* reaction Mo(CO)6* + O* → Mo(CO)5* + CO2* on the Mo(110) surface: harmonic transition-state theory on r2SCAN+rVV10//rev-vdW-DF2 (remark: the same calculation in rev-vdW-DF2 missed its lab check on barriers; a lower path, on which other bonds change too, may exist) common logarithm of the rate constant of the forward reaction in s⁻¹ per site, at 200 °C and unit coverages -6.4, common logarithm of the rate constant of the forward reaction in s⁻¹ per site, at 300 °C and unit coverages -2.9, common logarithm of the rate constant of the forward reaction in s⁻¹ per site, at 400 °C and unit coverages -0.4, log10 of the backward rate constant in site⁻¹ s⁻¹ at 300 °C and unit coverages -0.4
* CH<sub>2</sub>(ads) → CH(ads) + H(ads) on HfN(100) with mixed Hf/N termination: harmonic transition-state theory on r2SCAN+rVV10//rev-vdW-DF2 (remark: the same calculation in rev-vdW-DF2 missed its lab check on barriers; the program warned about an electronic state) 200 °C forward rate constant, log10(k/s⁻¹) -5.8, 300 °C forward rate constant, log10(k/s⁻¹) -2.6, 400 °C forward rate constant, log10(k/s⁻¹) -0.3, log10 of the backward rate constant in site⁻¹ s⁻¹ at 300 °C and unit coverages 2.3
* the reaction Co(CH3CH(CH2)NC(CH3)NCH(CH3)CH3)(iPr-amd)* → Co(iPr-amd)* + CH3CH(CH2)NC(CH3)NCH(CH3)CH3* on Co/Si-terminated CoSi(100), iPr-amd: N,N'-diisopropylacetamidinate: harmonic transition-state theory on rev-vdW-DF2 (remark: this method missed its lab check on barriers; the barrier may be far too high, as the path may not begin at the reactant's lowest pose; an earlier saddle may be higher; no saddle was found on the path) 200 °C forward rate constant, log10(k/s⁻¹) 5.2, 300 °C forward rate constant, log10(k/s⁻¹) 6.8, 400 °C forward rate constant, log10(k/s⁻¹) 8.0, log10 of the backward rate constant in site⁻¹ s⁻¹ at 300 °C and unit coverages -0.2
* TaNBr<sub>4</sub>(a) + H(a) → TaNBr<sub>3</sub>(a) + HBr(a) on an ε-TaN(10-11) slab terminated by N atoms: harmonic transition-state theory on r2SCAN+rVV10//rev-vdW-DF2 (remark: the same calculation in rev-vdW-DF2 missed its lab check on barriers; close to its periodic image, so may depend on the cell's size; the barrier may be far too high, as the path may not begin at the reactant's lowest pose; only an estimate, as no saddle converged) common logarithm of the rate constant of the forward reaction in s⁻¹ per site, at 200 °C and unit coverages -24.6, common logarithm of the rate constant of the forward reaction in s⁻¹ per site, at 300 °C and unit coverages -18.0, common logarithm of the rate constant of the forward reaction in s⁻¹ per site, at 400 °C and unit coverages -13.4, log10 of the backward rate constant in site⁻¹ s⁻¹ at 300 °C and unit coverages -5.8
* the reaction CH3NH2* → CH3NH* + H* on Si-terminated PtSi(011) (axes b < a < c): harmonic transition-state theory on RPBE//rev-vdW-DF2 200 °C forward rate constant, log10(k/s⁻¹) 4.9, 300 °C forward rate constant, log10(k/s⁻¹) 6.3, 400 °C forward rate constant, log10(k/s⁻¹) 7.2, log10 of the backward rate constant in site⁻¹ s⁻¹ at 300 °C and unit coverages -0.5, log10 of the reaction probability per incident gas molecule at 300 °C -3.4
* decomposition of surface-bound CHCHCHO to surface-bound CCHCHO and hydrogen adatom on Cu(111): harmonic transition-state theory on RPBE//rev-vdW-DF2 200 °C forward rate constant, log10(k/s⁻¹) 3.3, 300 °C forward rate constant, log10(k/s⁻¹) 5.0, 400 °C forward rate constant, log10(k/s⁻¹) 6.2, log10 of the backward rate constant in site⁻¹ s⁻¹ at 300 °C and unit coverages 7.6
* CHC* dissociation into CH* and C* on the Al-terminated γ-TiAl(110) surface: harmonic transition-state theory on optB88-vdW//rev-vdW-DF2 (remark: the same calculation in rev-vdW-DF2 missed its lab check on barriers) 200 °C forward rate constant, log10(k/s⁻¹) 4.6, 300 °C forward rate constant, log10(k/s⁻¹) 6.1, 400 °C forward rate constant, log10(k/s⁻¹) 7.2, log10 of the backward rate constant in site⁻¹ s⁻¹ at 300 °C and unit coverages 3.7
* the reaction cyclo[C(CH2CH3)CH2CHCHCHCH]* → PhEt* + H* on Ru(10-15), PhEt: ethylbenzene: harmonic transition-state theory on r2SCAN+rVV10//rev-vdW-DF2 (remark: the same calculation in rev-vdW-DF2 missed its lab check on barriers) 200 °C forward rate constant, log10(k/s⁻¹) 8.6, 300 °C forward rate constant, log10(k/s⁻¹) 9.4, 400 °C forward rate constant, log10(k/s⁻¹) 10.0, log10 of the backward rate constant in site⁻¹ s⁻¹ at 300 °C and unit coverages 2.4
* reaction Al(N(CH3)2)2* → Al(N(CH3)2)* + N(CH3)2* on Al-terminated Al3Ti(110): harmonic transition-state theory on r2SCAN+rVV10//rev-vdW-DF2 (remark: the same calculation in rev-vdW-DF2 missed its lab check on barriers) 200 °C forward rate constant, log10(k/s⁻¹) 0.4, 300 °C forward rate constant, log10(k/s⁻¹) 2.8, 400 °C forward rate constant, log10(k/s⁻¹) 4.4, log10 of the backward rate constant in site⁻¹ s⁻¹ at 300 °C and unit coverages 8.3
* SiHN(CH<sub>3</sub>)<sub>2</sub>* decomposition to N(CH<sub>3</sub>)<sub>2</sub>* + SiH* on an Ni-terminated δ-Ni<sub>2</sub>Si(100) slab with axes labelled so that b < a < c: harmonic transition-state theory on r2SCAN+rVV10//rev-vdW-DF2 (remark: the same calculation in rev-vdW-DF2 missed its lab check on barriers) 200 °C forward rate constant, log10(k/s⁻¹) 0.3, 300 °C forward rate constant, log10(k/s⁻¹) 2.5, 400 °C forward rate constant, log10(k/s⁻¹) 4.0, log10 of the backward rate constant in site⁻¹ s⁻¹ at 300 °C and unit coverages 6.1
* the reaction Ir(EtCp)(chd)* → Ir(chd)* + (EtCp)* on Ir(211), chd: 1,3-cyclohexadiene: harmonic transition-state theory on rev-vdW-DF2 (remark: this method missed its lab check on barriers) 200 °C forward rate constant, log10(k/s⁻¹) 11.9, 300 °C forward rate constant, log10(k/s⁻¹) 12.1, 400 °C forward rate constant, log10(k/s⁻¹) 12.3, log10 of the backward rate constant in site⁻¹ s⁻¹ at 300 °C and unit coverages -0.1, log10 of the reaction probability per incident gas molecule at 300 °C 0.0
* elementary step CH<sub>3</sub>CH* → CH<sub>3</sub>C* + H* on the Si-terminated (210) surface of TiSi (cell with b < c < a): harmonic transition-state theory on optB88-vdW//rev-vdW-DF2 (remark: the same calculation in rev-vdW-DF2 missed its lab check on barriers) 200 °C forward rate constant, log10(k/s⁻¹) 4.3, 300 °C forward rate constant, log10(k/s⁻¹) 5.9, 400 °C forward rate constant, log10(k/s⁻¹) 7.0, log10 of the backward rate constant in site⁻¹ s⁻¹ at 300 °C and unit coverages 8.4
* reaction H2* + Cl* → HCl* + H* on Al-terminated θ-CuAl2(001): harmonic transition-state theory on rev-vdW-DF2 (remark: this method missed its lab check on barriers) common logarithm of the rate constant of the forward reaction in s⁻¹ per site, at 200 °C and unit coverages -4.8, common logarithm of the rate constant of the forward reaction in s⁻¹ per site, at 300 °C and unit coverages -2.4, common logarithm of the rate constant of the forward reaction in s⁻¹ per site, at 400 °C and unit coverages -0.7, log10 of the backward rate constant in site⁻¹ s⁻¹ at 300 °C and unit coverages 11.8
* the reaction NH3* → NH2* + H* on Al-terminated Al3Ta(110): harmonic transition-state theory on rev-vdW-DF2 (remark: this method missed its lab check on barriers) 200 °C forward rate constant, log10(k/s⁻¹) 1.7, 300 °C forward rate constant, log10(k/s⁻¹) 3.6, 400 °C forward rate constant, log10(k/s⁻¹) 4.9, log10 of the reaction probability per incident gas molecule at 300 °C -4.5
* the reaction CH2CHC* → CHCHC* + H* on Si-terminated C54-TiSi2(111): harmonic transition-state theory on optB88-vdW//rev-vdW-DF2 (remark: the same calculation in rev-vdW-DF2 missed its lab check on barriers) 200 °C forward rate constant, log10(k/s⁻¹) 4.8, 300 °C forward rate constant, log10(k/s⁻¹) 6.2, 400 °C forward rate constant, log10(k/s⁻¹) 7.3, log10 of the backward rate constant in site⁻¹ s⁻¹ at 300 °C and unit coverages 5.5
* Cl* + H<sub>2</sub>O* → OH* + HCl* on Si-terminated NbSi<sub>2</sub>(10-12): harmonic transition-state theory on r2SCAN+rVV10//rev-vdW-DF2 (remark: the same calculation in rev-vdW-DF2 missed its lab check on barriers) common logarithm of the rate constant of the forward reaction in s⁻¹ per site, at 200 °C and unit coverages 5.8, common logarithm of the rate constant of the forward reaction in s⁻¹ per site, at 300 °C and unit coverages 6.7, common logarithm of the rate constant of the forward reaction in s⁻¹ per site, at 400 °C and unit coverages 7.4, log10 of the backward rate constant in site⁻¹ s⁻¹ at 300 °C and unit coverages 9.9
* reaction Ni(Me-amd)* + H* → Ni* + HMe-amd* on Ni/Si-terminated NiSi(111), HMe-amd: N,N'-dimethylacetamidine, Me-amd: N,N'-dimethylacetamidinate: harmonic transition-state theory on RPBE//rev-vdW-DF2 (remark: the saddle is only one stage's, and another may be higher; DFT didn't follow the whole path) common logarithm of the rate constant of the forward reaction in s⁻¹ per site, at 200 °C and unit coverages -3.4, common logarithm of the rate constant of the forward reaction in s⁻¹ per site, at 300 °C and unit coverages -0.5, common logarithm of the rate constant of the forward reaction in s⁻¹ per site, at 400 °C and unit coverages 1.5, log10 of the backward rate constant in site⁻¹ s⁻¹ at 300 °C and unit coverages 7.3
* decomposition of surface-bound CHNH<sub>2</sub> to surface-bound CHNH and hydrogen adatom on Rh(111): harmonic transition-state theory on r2SCAN+rVV10//rev-vdW-DF2 (remark: the same calculation in rev-vdW-DF2 missed its lab check on barriers; the slab's lower magnetic state isn't used) 200 °C forward rate constant, log10(k/s⁻¹) 4.3, 300 °C forward rate constant, log10(k/s⁻¹) 6.0, 400 °C forward rate constant, log10(k/s⁻¹) 7.1, log10 of the backward rate constant in site⁻¹ s⁻¹ at 300 °C and unit coverages 2.9
* the reaction CHNH2* → CNH2* + H* on Si-terminated hexagonal MoSi2(10-11): harmonic transition-state theory on r2SCAN+rVV10//rev-vdW-DF2 (remark: the same calculation in rev-vdW-DF2 missed its lab check on barriers) 200 °C forward rate constant, log10(k/s⁻¹) 7.0, 300 °C forward rate constant, log10(k/s⁻¹) 8.3, 400 °C forward rate constant, log10(k/s⁻¹) 9.2, log10 of the backward rate constant in site⁻¹ s⁻¹ at 300 °C and unit coverages 7.0
* cyclo[CH<sub>2</sub>CH<sub>2</sub>CH<sub>2</sub>CH<sub>2</sub>CHCH]_ads → cyclo[CH<sub>2</sub>CH<sub>2</sub>CH<sub>2</sub>CHCHCH]_ads + H_ads at the cobalt (0001) surface: harmonic transition-state theory on rev-vdW-DF2 (remark: this method missed its lab check on barriers) 200 °C forward rate constant, log10(k/s⁻¹) 11.4, 300 °C forward rate constant, log10(k/s⁻¹) 11.7, 400 °C forward rate constant, log10(k/s⁻¹) 11.9, log10 of the backward rate constant in site⁻¹ s⁻¹ at 300 °C and unit coverages 8.2, log10 of the reaction probability per incident gas molecule at 300 °C 0.0
* RhCl<sub>2</sub>(ads) → RhCl(ads) + Cl(ads) on RhAl(110) with mixed Al/Rh termination: harmonic transition-state theory on r2SCAN+rVV10//rev-vdW-DF2 (remark: the same calculation in rev-vdW-DF2 missed its lab check on barriers) 200 °C forward rate constant, log10(k/s⁻¹) 9.3, 300 °C forward rate constant, log10(k/s⁻¹) 10.0, 400 °C forward rate constant, log10(k/s⁻¹) 10.4, log10 of the backward rate constant in site⁻¹ s⁻¹ at 300 °C and unit coverages 11.1
* surface reaction SiFI3* → SiFI2* + I* on the Si-terminated MnP-type RhSi(011) surface (axes b < a < c): harmonic transition-state theory on optB88-vdW//rev-vdW-DF2 (remark: the same calculation in rev-vdW-DF2 missed its lab check on barriers; no saddle, as the path falls straight to the products) 200 °C forward rate constant, log10(k/s⁻¹) 13.0, 300 °C forward rate constant, log10(k/s⁻¹) 13.1, 400 °C forward rate constant, log10(k/s⁻¹) 13.0, log10 of the backward rate constant in site⁻¹ s⁻¹ at 300 °C and unit coverages -0.7, log10 of the reaction probability per incident gas molecule at 300 °C 0.0
* the reaction Pt(CH3)2* + O* → Pt(CH2)(CH3)* + OH* on Pt(111): harmonic transition-state theory on RPBE//rev-vdW-DF2 common logarithm of the rate constant of the forward reaction in s⁻¹ per site, at 200 °C and unit coverages -0.5, common logarithm of the rate constant of the forward reaction in s⁻¹ per site, at 300 °C and unit coverages 1.6, common logarithm of the rate constant of the forward reaction in s⁻¹ per site, at 400 °C and unit coverages 3.1, log10 of the backward rate constant in site⁻¹ s⁻¹ at 300 °C and unit coverages 1.0
* SiCl<sub>3</sub>I* -> SiCl<sub>2</sub>I* + Cl* on IrSi(011) with Si termination, in the b < a < c setting: harmonic transition-state theory on optB88-vdW//rev-vdW-DF2 (remark: the same calculation in rev-vdW-DF2 missed its lab check on barriers; further bonds break past the saddle) 200 °C forward rate constant, log10(k/s⁻¹) 6.1, 300 °C forward rate constant, log10(k/s⁻¹) 7.2, 400 °C forward rate constant, log10(k/s⁻¹) 8.0, log10 of the backward rate constant in site⁻¹ s⁻¹ at 300 °C and unit coverages -7.5, log10 of the reaction probability per incident gas molecule at 300 °C -3.7
* the reaction WBr2* + H* → WBr* + HBr* on Si-terminated tetragonal WSi2(112): harmonic transition-state theory on rev-vdW-DF2 (remark: this method missed its lab check on barriers; only an estimate, as no saddle converged) common logarithm of the rate constant of the forward reaction in s⁻¹ per site, at 200 °C and unit coverages -2.6, common logarithm of the rate constant of the forward reaction in s⁻¹ per site, at 300 °C and unit coverages 0.2, common logarithm of the rate constant of the forward reaction in s⁻¹ per site, at 400 °C and unit coverages 2.2, log10 of the backward rate constant in site⁻¹ s⁻¹ at 300 °C and unit coverages 12.9
* reaction Al(CH3)2(Cp)* → Al(CH3)(Cp)* + CH3* on Al/Ir-terminated IrAl(110): harmonic transition-state theory on optB88-vdW//rev-vdW-DF2 (remark: the same calculation in rev-vdW-DF2 missed its lab check on barriers; close to its periodic image, so may depend on the cell's size) 200 °C forward rate constant, log10(k/s⁻¹) 9.3, 300 °C forward rate constant, log10(k/s⁻¹) 10.0, 400 °C forward rate constant, log10(k/s⁻¹) 10.4, log10 of the backward rate constant in site⁻¹ s⁻¹ at 300 °C and unit coverages 6.3, log10 of the reaction probability per incident gas molecule at 300 °C 0.0
* reaction Ru(acac)2(CO)2* → Ru(CH3C(O)CC(CH3)O)(acac)(CO)2* + H* on Al-terminated RuAl(100) precovered with 1.9 acac per nm², 1.61 nm² cell, acac: acetylacetonate: harmonic transition-state theory on rev-vdW-DF2 (remark: this method missed its lab check on clean surfaces' barriers; the barrier may be too high, as the path starts above the reactants' lowest state; may be too fast, as any rise to the separated fragments isn't counted) 200 °C forward rate constant, log10(k/s⁻¹) 4.3, 300 °C forward rate constant, log10(k/s⁻¹) 5.6, 400 °C forward rate constant, log10(k/s⁻¹) 6.6
* CH<sub>2</sub>NH<sub>2</sub>(ads) → CH<sub>2</sub>NH(ads) + H(ads) on CoAl(110) with mixed Al/Co termination: harmonic transition-state theory on r2SCAN+rVV10//rev-vdW-DF2 (remark: the same calculation in rev-vdW-DF2 missed its lab check on barriers; the slab's lower magnetic state isn't used) 200 °C forward rate constant, log10(k/s⁻¹) 5.7, 300 °C forward rate constant, log10(k/s⁻¹) 7.0, 400 °C forward rate constant, log10(k/s⁻¹) 7.9, log10 of the backward rate constant in site⁻¹ s⁻¹ at 300 °C and unit coverages -3.0
* the reaction cyclo[CH(SiCl)CHCHCHCH]* → (Cp)* + SiCl* on Si-terminated ZrSi2(021) (axes c < a < b): harmonic transition-state theory on r2SCAN+rVV10//rev-vdW-DF2 (remark: the same calculation in rev-vdW-DF2 missed its lab check on barriers) 200 °C forward rate constant, log10(k/s⁻¹) 10.0, 300 °C forward rate constant, log10(k/s⁻¹) 10.7, 400 °C forward rate constant, log10(k/s⁻¹) 11.2, log10 of the backward rate constant in site⁻¹ s⁻¹ at 300 °C and unit coverages 4.4
* CHCHCH(ads) → CHCHC(ads) + H(ads) on TiN(100) with mixed N/Ti termination: harmonic transition-state theory on RPBE//rev-vdW-DF2 200 °C forward rate constant, log10(k/s⁻¹) -2.6, 300 °C forward rate constant, log10(k/s⁻¹) 0.0, 400 °C forward rate constant, log10(k/s⁻¹) 1.9, log10 of the backward rate constant in site⁻¹ s⁻¹ at 300 °C and unit coverages 8.0
* C<sub>2</sub>H<sub>2</sub>* + O* → CHC* + OH* step on the (111) surface of Ni: harmonic transition-state theory on optB88-vdW//rev-vdW-DF2 (remark: the same calculation in rev-vdW-DF2 missed its lab check on barriers) common logarithm of the rate constant of the forward reaction in s⁻¹ per site, at 200 °C and unit coverages -2.4, common logarithm of the rate constant of the forward reaction in s⁻¹ per site, at 300 °C and unit coverages 0.4, common logarithm of the rate constant of the forward reaction in s⁻¹ per site, at 400 °C and unit coverages 2.4, log10 of the backward rate constant in site⁻¹ s⁻¹ at 300 °C and unit coverages 4.5
* breakdown of CHOH already adsorbed on Si/Ti-terminated Ti<sub>5</sub>Si<sub>3</sub>(0001) into CH* and OH*: harmonic transition-state theory on RPBE//rev-vdW-DF2 (remark: its magnetic state may differ from rev-vdW-DF2's; the program warned about an electronic state) 200 °C forward rate constant, log10(k/s⁻¹) 12.5, 300 °C forward rate constant, log10(k/s⁻¹) 12.6, 400 °C forward rate constant, log10(k/s⁻¹) 12.7